Simulation summary

Ta(NH2)F5(ads) → Ta(NH)F5(ads) + H(ads) on ε-TaN(10-11) (N termination) by harmonic transition-state theory on r2SCAN+rVV10//rev-vdW-DF2 (remark: the same calculation in rev-vdW-DF2 missed its lab check on barriers; a bond is so stretched that an adsorbate may be little more than its pieces; the barrier may be far too high, as the path may not begin at the reactant's lowest pose; further bonds break past the saddle) -> decadic logarithm of the forward rate coefficient in s⁻¹ at 200 °C -3.8, decadic logarithm of the forward rate coefficient in s⁻¹ at 300 °C -0.6, decadic logarithm of the forward rate coefficient in s⁻¹ at 400 °C 1.6
elementary step C2H6* + * → C2H5* + H* on NiSi2(111) with Si termination by harmonic transition-state theory on rev-vdW-DF2 (remark: this method missed its lab check on barriers) -> decadic logarithm of the forward rate coefficient in s⁻¹ at 200 °C -3.5, decadic logarithm of the forward rate coefficient in s⁻¹ at 300 °C -1.0, decadic logarithm of the forward rate coefficient in s⁻¹ at 400 °C 0.8, log10 of the reverse rate constant in s⁻¹ at 300 °C, per site at unit coverages -3.5, common logarithm of the reaction probability per molecule striking the surface from the gas at 300 °C -13.3
the reaction AlCl3F* → AlCl3* + F* on Al/Rh-terminated RhAl(110) by harmonic transition-state theory on r2SCAN+rVV10//rev-vdW-DF2 (remark: the same calculation in rev-vdW-DF2 missed its lab check on barriers; only an estimate, as no saddle converged) -> decadic logarithm of the forward rate coefficient in s⁻¹ at 200 °C -0.5, decadic logarithm of the forward rate coefficient in s⁻¹ at 300 °C 1.9, decadic logarithm of the forward rate coefficient in s⁻¹ at 400 °C 3.5, log10 of the reverse rate constant in s⁻¹ at 300 °C, per site at unit coverages 6.3
reaction Ru(Me-amd)* + O* → Ru(CH3NC(CH3)NCH2)* + OH* on Ru(0001), Me-amd: N,N'-dimethylacetamidinate by harmonic transition-state theory on optB88-vdW//rev-vdW-DF2 (remark: the same calculation in rev-vdW-DF2 missed its lab check on barriers; the barrier may be too low, as DFT didn't follow the whole path) -> log₁₀(k1/s⁻¹), forward step, per site with θ = 1 for each adsorbed reactant, T = 200 °C -1.6, log₁₀(k1/s⁻¹), forward step, per site with θ = 1 for each adsorbed reactant, T = 300 °C 1.2, log₁₀(k1/s⁻¹), forward step, per site with θ = 1 for each adsorbed reactant, T = 400 °C 3.2, log10 of the reverse rate constant in s⁻¹ at 300 °C, per site at unit coverages 3.2
dissociation of adsorbed SiBr2(CH3)2 into adsorbed SiBr(CH3)2 and Br on W(110) by harmonic transition-state theory on rev-vdW-DF2 (remark: this method missed its lab check on barriers; the barrier may be too low, as DFT didn't follow the whole path) -> decadic logarithm of the forward rate coefficient in s⁻¹ at 200 °C 9.7, decadic logarithm of the forward rate coefficient in s⁻¹ at 300 °C 10.2, decadic logarithm of the forward rate coefficient in s⁻¹ at 400 °C 10.5, log10 of the reverse rate constant in s⁻¹ at 300 °C, per site at unit coverages 9.4, common logarithm of the reaction probability per molecule striking the surface from the gas at 300 °C 0.0
elementary step SiBr4* + * → SiBr3* + Br* on C54-TiSi2(111) with Si termination by harmonic transition-state theory on rev-vdW-DF2 (remark: this method missed its lab check on barriers) -> decadic logarithm of the forward rate coefficient in s⁻¹ at 200 °C 9.1, decadic logarithm of the forward rate coefficient in s⁻¹ at 300 °C 9.7, decadic logarithm of the forward rate coefficient in s⁻¹ at 400 °C 10.2, log10 of the reverse rate constant in s⁻¹ at 300 °C, per site at unit coverages -0.4, common logarithm of the reaction probability per molecule striking the surface from the gas at 300 °C -3.1
reaction Pt(CH3)3(Cp)* + H* → Pt(CH3)3* + CpH* on Si-terminated PtSi(011) (axes b < a < c) by harmonic transition-state theory on RPBE//rev-vdW-DF2 (remark: the path may rise further; a much lower path may exist; only an estimate, as no saddle converged) -> log₁₀(k1/s⁻¹), forward step, per site with θ = 1 for each adsorbed reactant, T = 200 °C -2.1, log₁₀(k1/s⁻¹), forward step, per site with θ = 1 for each adsorbed reactant, T = 300 °C 0.3, log₁₀(k1/s⁻¹), forward step, per site with θ = 1 for each adsorbed reactant, T = 400 °C 2.0, log10 of the reverse rate constant in s⁻¹ at 300 °C, per site at unit coverages -14.3
dissociation Al(C2H5)2(acac)* → Al(C2H5)2* + acac* on the Al/Sc-terminated Al3Sc(111) surface, acac: acetylacetonate by harmonic transition-state theory on RPBE//rev-vdW-DF2 (remark: DFT didn't follow the whole path; the reactant is unbound in this method, so this means little) -> decadic logarithm of the forward rate coefficient in s⁻¹ at 200 °C 9.0, decadic logarithm of the forward rate coefficient in s⁻¹ at 300 °C 9.7, decadic logarithm of the forward rate coefficient in s⁻¹ at 400 °C 10.3
reaction Rh(C2H4)2(Cp)* + O* → Rh(cyclo[CCHCHCHCH])(C2H4)2* + OH* on Rh(111) by harmonic transition-state theory on r2SCAN+rVV10//rev-vdW-DF2 (remark: the same calculation in rev-vdW-DF2 missed its lab check on barriers; the slab's lower magnetic state isn't used) -> log₁₀(k1/s⁻¹), forward step, per site with θ = 1 for each adsorbed reactant, T = 200 °C 1.4, log₁₀(k1/s⁻¹), forward step, per site with θ = 1 for each adsorbed reactant, T = 300 °C 3.5, log₁₀(k1/s⁻¹), forward step, per site with θ = 1 for each adsorbed reactant, T = 400 °C 5.0, log10 of the reverse rate constant in s⁻¹ at 300 °C, per site at unit coverages -11.3
reaction H2* + I* → HI* + H* on Si-terminated hexagonal MoSi2(10-11) by harmonic transition-state theory on r2SCAN+rVV10//rev-vdW-DF2 (remark: the same calculation in rev-vdW-DF2 missed its lab check on barriers; the surface itself rearranges; DFT didn't follow the whole path) -> log₁₀(k1/s⁻¹), forward step, per site with θ = 1 for each adsorbed reactant, T = 200 °C -2.4, log₁₀(k1/s⁻¹), forward step, per site with θ = 1 for each adsorbed reactant, T = 300 °C -0.3, log₁₀(k1/s⁻¹), forward step, per site with θ = 1 for each adsorbed reactant, T = 400 °C 1.2
B2(a) → 2 B(a) step on a TaSi2(10-12) slab with Si termination by harmonic transition-state theory on r2SCAN+rVV10//rev-vdW-DF2 (remark: the same calculation in rev-vdW-DF2 missed its lab check on barriers; the surface itself rearranges; a lower path, on which other bonds change too, may exist) -> decadic logarithm of the forward rate coefficient in s⁻¹ at 200 °C 2.8, decadic logarithm of the forward rate coefficient in s⁻¹ at 300 °C 4.6, decadic logarithm of the forward rate coefficient in s⁻¹ at 400 °C 5.8, log10 of the reverse rate constant in s⁻¹ at 300 °C, per site at unit coverages 1.9
elementary step SiHCl2* + * → SiCl2* + H* on Mo5Si3(110) with Si termination by harmonic transition-state theory on RPBE//rev-vdW-DF2 -> decadic logarithm of the forward rate coefficient in s⁻¹ at 200 °C 5.7, decadic logarithm of the forward rate coefficient in s⁻¹ at 300 °C 7.0, decadic logarithm of the forward rate coefficient in s⁻¹ at 400 °C 8.0, log10 of the reverse rate constant in s⁻¹ at 300 °C, per site at unit coverages 5.8
dissociation of adsorbed H2O into adsorbed OH and H on Cu(111) by harmonic transition-state theory on rev-vdW-DF2 (remark: this method missed its lab check on barriers) -> decadic logarithm of the forward rate coefficient in s⁻¹ at 200 °C 1.3, decadic logarithm of the forward rate coefficient in s⁻¹ at 300 °C 3.2, decadic logarithm of the forward rate coefficient in s⁻¹ at 400 °C 4.6, log10 of the reverse rate constant in s⁻¹ at 300 °C, per site at unit coverages 4.2, common logarithm of the reaction probability per molecule striking the surface from the gas at 300 °C -8.9
surface step HCOOH* + F* → HCOO* + HF* on an Ir(111) slab carrying 11.6 preadsorbed F atoms per nm², 1.03 nm² of surface per periodic cell by harmonic transition-state theory on RPBE//rev-vdW-DF2 (remark: only an estimate, as no saddle converged; may be too fast, as any rise to the separated fragments isn't counted) -> log₁₀(k1/s⁻¹), forward step, per site with θ = 1 for each adsorbed reactant, T = 200 °C 7.0, log₁₀(k1/s⁻¹), forward step, per site with θ = 1 for each adsorbed reactant, T = 300 °C 8.2, log₁₀(k1/s⁻¹), forward step, per site with θ = 1 for each adsorbed reactant, T = 400 °C 9.0
the reaction H2* + Cl* → HCl* + H* on Ni/Si-terminated NiSi(111) by harmonic transition-state theory on rev-vdW-DF2 (remark: this method missed its lab check on barriers) -> log₁₀(k1/s⁻¹), forward step, per site with θ = 1 for each adsorbed reactant, T = 200 °C -3.5, log₁₀(k1/s⁻¹), forward step, per site with θ = 1 for each adsorbed reactant, T = 300 °C -1.4, log₁₀(k1/s⁻¹), forward step, per site with θ = 1 for each adsorbed reactant, T = 400 °C 0.1, log10 of the reverse rate constant in s⁻¹ at 300 °C, per site at unit coverages 7.8
the reaction CH3CCH2* → CH2CCH2* + H* on Al/Ir-terminated IrAl(110) by harmonic transition-state theory on rev-vdW-DF2 (remark: this method missed its lab check on barriers) -> decadic logarithm of the forward rate coefficient in s⁻¹ at 200 °C 6.2, decadic logarithm of the forward rate coefficient in s⁻¹ at 300 °C 7.3, decadic logarithm of the forward rate coefficient in s⁻¹ at 400 °C 8.1, log10 of the reverse rate constant in s⁻¹ at 300 °C, per site at unit coverages 5.8